First-principles data

1. oxygen vacancy in TaN(001)/amorphous SiO2/TaN(001) capacitor stack with 4.0 nm⁻² of additional oxygen, 2.2 Å from the electrode's outer plane at interface 1, at a site bonded to 1 Si + 1 Ta, 8.0×10¹³ per cm²: DFT-r2SCAN (remark: one site in one model; in the electrode's N vacancy, the O ends in a void beside the site; not checked against measurements) oxygen scavenging energy of this site, with the O ending as an interstitial in the electrode interior (negative = favorable) 4.79 eV, energy to transfer this site's O onto an already vacant N site of the electrode (negative if energetically favourable) 4.68 eV